Simulation summary

* In₈Sn (space group I4/mmm), (110) facet, 20.4 Å thick film: r²SCAN work function 4.05 eV
* Mo4ReS8Se2 (space group Cm), sheet, 2 layers: optB86b-vdW work function 4.25 eV
* ordered HfS₀.₅Se₁.₅, neutral v_Se (site 2 of 3) in a sheet, supercell size: 36 atoms: r²SCAN work function 4.74 eV
* YbCuSb₂, (100) surface slab, thickness ≈ 13 Å, Lu substituted for the outermost Yb: GGA-PBEsol work function 4.26 eV
* Ta₂Nb₂Ru (space group I4/mmm), (001) facet, 16.3 Å thick film: DFT-LDA work function 4.28 eV
* Zn₂In₂S₅ (space group R3m), 2D sheet, 1 monolayer: PBEsol+D3 (remark: doubtful) work function 7.10 eV
* CaPdZn₂Ge (space group Imm2), (100) facet, 4.1 Å thick film: TASK work function 3.62 eV
* L21 ZrCo₂Al, (110) facet, 6.4 Å thick film: GGA-PBEsol work function 4.25 eV
* Ba2Cu4Zn5 (space group C2/m), (001) surface, 6.2 Å film: GGA-PBEsol work function 3.08 eV
* Heusler YCu₂In (space group Fm-3m), (110) facet, 9.2 Å thick film: r²SCAN (remark: doubtful: the cells may differ in a second way, such as a distortion that only some of them made, so their differences needn't come from the stated change) work function 3.85 eV
* Ti₅Pd (space group P4/mmm), (110) facet, 4.1 Å thick film: MS1 work function 3.91 eV
* Sr₂PdGa₁₀ (space group I4/mmm), (101) facet, 8.6 Å thick film: GGA-PBEsol work function 4.02 eV